Formula & Case & Theory & Remark & Magnitude of the ⁶⁷Zn quadrupole coupling constant C_Q, averaged over 6 sites where the metal is Zn [MHz] & Smallest magnitude of C_Q = e²qQ/h for ⁶⁷Zn among 6 sites where the species is Zn [MHz] & Largest absolute ⁶⁷Zn NQCC (C_Q) of 6 sites with Zn in that position [MHz] & 1σ spread in the magnitude of C_Q(⁶⁷Zn) across 6 Zn sites [MHz] \\
\hline
a-InGaZnO (In:Ga:Zn = 1:1:2) & nearest metal to an H on metal at an O vacancy holding two H (charge +2) & HSE06 on r2SCAN geometries & such values missed their lab check; a learned potential made the glass; some sites include a lasting rearrangement of the glass & 26.2 & 19.8 & 40.2 & 7.7 \\